With r2SCAN, with a whole hole, we obtain for tricopper silicide in P63/mmc, #194 (element: Si, hole: whole) a first inflection point of the Si K-edge with a full core hole of 1839.7 eV, a position of the first Si K-edge XANES peak (full core hole) of 1842.1 eV, a full-core-hole (FCH) Si 1s photoabsorption cross section at the lowest-energy peak of 0.155 Mb and an energy of the strongest Si K-edge peak (full core hole) of 1847.4 eV.